Q: What does r2SCAN give for a (100)-oriented surface of Sc3CoGa11 (P4/mmm, No. 123) (no spin)?
A: The specific surface energy is 1.19 J m-2.

Q: What does r2SCAN give for Li2Ca3Mg4C6P5 (R3m)?
A: The volume is 17.2 A^3/atom.

Task: estimate the r2SCAN result for CuNi8F24 (P1).
Answer: net spin moment 0.27 μ_B/atom

Q: What does r²SCAN with the gap of HSE06, with independent particles give for MgGa2N2 (R-3m, No. 166)?
A: The imaginary refractive index k of the film at 193 nm is 1.83 and the film refractive index at 193 nm is 2.69.

Task: estimate the r2SCAN result for RbInS2 (C2/c, No. 15).
Answer: high-frequency relative permittivity 4.03

Task: estimate the r²SCAN+rVV10 result for In8As2Se9 (P3).
Answer: mass density 4.91 g/cm3, decomposition energy ΔEd (compound minus competing phases) 50 meV per atom and cohesion energy 3.27 eV atom⁻¹

Q: What does r2SCAN give for HgZn2Sb3 (P21/c, No. 14)?
A: The mass density is 7.07 g/cm3, the decomposition energy ΔEd (compound minus competing phases) is 68 meV per atom and the cohesion energy is 1.85 eV atom⁻¹.

Q: What does r²SCAN+rVV10 give for YThGeAs (R3m)?
A: The net spin moment is 0.00 μ_B/atom.

Task: estimate the r²SCAN+rVV10 result for Ba5Zr2Ti2WN10 (P4).
Answer: ΔEf -1.41 eV atom⁻¹

Q: What does HSE06 with spin-orbit coupling where it matters, over all directions give for NaBiSe2 (I41/amd, No. 141)?
A: The electron effective mass is 0.10 m_e.

Q: What does r²SCAN with the gap of HSE06, with independent particles give for AgNbO3 (R3c)?
A: The highest principal refractive index n_max (633 nm) is 2.48.

Task: estimate the r2SCAN result for LiBeSb (F-43m).
Answer: mass density 4.50 g/cm3, decomposition energy ΔEd (compound minus competing phases) -8 meV per atom and cohesion energy 2.98 eV atom⁻¹

Q: What does r2SCAN give for Y2C3 (I-43d)?
A: The net spin moment is 0.00 μ_B/atom.

Task: estimate the r2SCAN result for Zr5Pt2Pb (Cmcm).
Answer: net spin moment 0.00 μ_B/atom

Q: What does r²SCAN+rVV10 give for Rb2Mn3Te4 (Ibam, No. 72)?
A: The bulk modulus is 22 GPa.

Task: estimate the r²SCAN+U result for Na3CaFe2(PO4)3 (C2/m, No. 12).
Answer: min. optical phonon freq. 50 cm-1

Task: estimate the G0W0 from r²SCAN result for Ag3GaAl4 (R-3m, No. 166) (start: r²SCAN).
Answer: hot-electron lifetime at 2 eV (G0W0) 14.6 fs, electron inelastic mean free path λ at 2 eV in the G0W0 approximation 16.1 nm, hot-hole lifetime at 2 eV (G0W0) 10.4 fs, inelastic mean free path (IMFP) of 2 eV holes from G₀W₀ 9.3 nm and electron inelastic mean free path λ at 5 eV in the G0W0 approximation 3.4 nm

Task: estimate the HSE06 result for AcAlS3 (Pnma, No. 62).
Answer: calculated VBM–CBM gap 1.68 eV

Task: estimate the r2SCAN result for a (021)-oriented surface of TiGeO4 (P2/c, No. 13).
Answer: specific surface energy 1.16 J m-2

Q: What does HSE06, on the structure from r²SCAN+U, of the electrons alone, at long wavelengths give for Na4Cu2TiGeO8 (P-1, No. 2)?
A: The refractive index is 1.943 and the double refraction is 0.372.

Q: What does r2SCAN give for WMoS4 (Pmma) (temperature: 300, carriers: electrons, doping: 19)?
A: The ratio of POP to total scattering rate for electrons in the pristine crystal at room temperature is 46 %, the inverse electron lifetime due to polar phonons in the impurity-free crystal at room temperature is 0.5 per ps, the deformation potential constant E1 for electrons is 2.2 eV and the ε∞ used in AMSET is 11.2.

Q: What does r2SCAN give for the (131) surface of Sc6O5N (C2/m)?
A: The vacuum work function is 2.47 eV.

Q: What does r²SCANh give for CdGaAlSiAs4 (Pc, No. 7)?
A: The volume is 23.2 A^3/atom.

Q: What does Boltzmann equation in PET-MAD, on a structure that the potential relaxed and DFT didn't give for CaPt3O6 (Cmmm, No. 65) (temperature: 300)?
A: The off-diagonal share of the lattice thermal conductivity at room temperature in an MLIP-based BTE calculation is 0.49 %, the τ_4ph⁻¹/τ_tot⁻¹ for heat-carrying phonons at room temperature (machine-learned potential, Boltzmann equation) is 3.9 %, the mean free path above which phonons carry half of the heat at room temperature (Boltzmann transport, machine-learned potential) is 168.0 nm, the lattice thermal conductivity along the a axis at room temperature from the Boltzmann transport equation with a machine learning interatomic potential is 45.62 W/mK, the lattice thermal conductivity along the b axis at room temperature from the Boltzmann transport equation with a machine-learning potential is 34.22 W/mK and the phonon thermal conductivity along the c axis at room temperature from the BTE with an ML potential is 53.83 W/mK.

Task: estimate the r²SCAN+rVV10 result for Li3ScTi4Co2Ni3Ge5 (C2).
Answer: ΔEf -0.62 eV atom⁻¹

Q: What does r²SCAN+rVV10 give for a (21-31)-oriented surface of Ti3Ru3SiP2 (P-62m, No. 189)?
A: The specific surface energy is 2.46 J m-2.

Task: estimate the DD-RSH-CAM with spin-orbit coupling result for KNa2As (Fm-3m, No. 225).
Answer: calculated minimum direct energy gap less the fundamental gap with the dielectric-dependent range-separated hybrid DD-RSH-CAM 0.00 eV

Q: What does r2SCAN give for NaNbO3 (R3c)?
A: The static dielectric constant is 39.3.
Experimentally, NaNbO3 (Pbcm) has a static permittivity of 600 (single crystal).

Task: estimate the PBEsol result for Rb20Ge5O4 (I222, No. 23) (wavelength: 633, thickness: 10).
Answer: ΔR between polarizations at 633 nm 12 points, mean absorption cross section per unit volume of a small sphere in water at wavelengths from 400 to 700 nm 22.5 μm² per μm³, mean absorption cross section per unit volume of a small sphere in water at wavelengths from 700 to 1350 nm 35.4 μm² per μm³ and average interband ε2 from 800 to 2500 nm 6.2

Task: estimate the r²SCAN with independent particles and r²SCANh's gap, at long wavelengths result for Mo4SiO8 (F-43m, No. 216) (gap: own, wavelength: 589, thickness: 500).
Answer: zero-frequency IPA refractive index n(0) 3.00 and static birefringence Δn (IPA) 0.000

Q: What does Boltzmann equation in r²SCAN+U give for CaV2O5 (Pmmn, No. 59) (temperature: 300) (remark: without scattering by spins)?
A: The κl,avg (300 K, phonon BTE, r2SCAN+U) is 6.33 W/mK, the r2SCAN+U phonon thermal conductivity at room temperature in the direction of poorest heat conduction is 4.27 W/mK and the maximum-to-minimum directional phonon thermal conductivity ratio at room temperature from r²SCAN+U is 1.9.

Task: estimate the r2SCAN result for Na5C4S2 (Cmcm, No. 63) (no spin).
Answer: ΔEf -0.65 eV atom⁻¹